Simulation summary

cubic Ni₃Ru (No. 221) was studied in LDA, where its bulk modulus equals 283 GPa.

Within PET-OMat-S (machine-learned potential), tetragonal LaNiRuSn₂ (No. 129) is found to have a bulk modulus of 98 GPa.

Within HSE06, orthorhombic LuSi₂Zr (No. 38) is found to have a bulk modulus of 124 GPa.

Within PET-OMat-S (machine-learned potential), tetragonal Pt₈V (No. 139) is found to have a bulk modulus of 241 GPa.

rhombohedral BiBr₆InLi₂ (No. 148) was studied in MACE-MPA-0 (machine-learned potential), where its bulk modulus equals 14 GPa.

Hf5In11 (P4mm) was studied in MACE-MPA-0 (machine-learned potential), where its bulk modulus equals 84 GPa.

Within GGA-PBEsol, monoclinic As₂La₆P₃Te (No. 12) is found to have a bulk modulus of 74 GPa.

rhombohedral ordered Cs₀.₂₅Rb₀.₇₅GdSe₂ (No. 166) was studied in GGA-PBEsol, where its bulk modulus equals 38 GPa.

MgCoFe2B (P4/mmm) was studied in GGA-PBEsol (remark: doubtful: the cell is unstable against strain in DFT), where its bulk modulus equals 176 GPa.

tetragonal As₂CsMg₄Sb (No. 123) was studied in r²SCAN, where its bulk modulus equals 27 GPa.

trigonal BeCd₃Se₆Zn₂ (No. 156) was studied in PET-MAD-S 1.6 (machine-learned potential), where its bulk modulus equals 54 GPa.

Within PET-OMat-S (machine-learned potential), tetragonal MgScSi₆ (No. 123) (with the lattice vectors of MgScGa₆) is found to have a bulk modulus of 44 GPa.